Calculated properties

Calculations on W₂Ta₃Ni in P4/mmm (+4.5% shear strain between [001] and [100]) with rev-vdW-DF2 yield a calculated E_gap of 0.00 eV.
With HSE06, we obtain for Zr₂IrRu₃ in R3̄m (+1.5% biaxial strain in the (0001) plane, other dimensions held) a calculated E_gap of 0.00 eV.
With r2SCAN-L, we obtain for IrCuO₄ in Cmmm a calculated E_gap of 0.00 eV.
Calculations on Ta₆CrOsRu₄ in Immm (at 3 GPa) with HSE06 yield a calculated E_gap of 0.00 eV.
Calculations on KBiZr₂O₆ in R3 with HSE06 yield a calculated E_gap of 4.92 eV.
With HSE06, we obtain for wolframite-type manganese molybdate (on the lattice of MgMoO4) a calculated E_gap of 1.38 eV.
Calculations on Cr₂TiTa₂C₅ in R3m with r2SCAN yield a calculated E_gap of 0.00 eV.
Calculations on Zn3STe2 in I212121 with LDA yield a calculated E_gap of 0.00 eV.
With HSE06, we obtain for Cs2InBiI6 in Fm-3m a calculated E_gap of 0.69 eV.
With PBEsol+DMFT, we obtain for ordered NiSe₁.₅S₀.₅ in Cm a calculated E_gap of 0.00 eV.
Calculations on TiMoN2 in P63/mmc (+2.25% shear strain between [1-100] and [0001]) with r2SCAN yield a calculated E_gap of 0.00 eV.
Calculations on VFe₄AlSi₂ in R3m (R3m order with 25% unlike pairs) with PBEsol yield a calculated E_gap of 0.00 eV.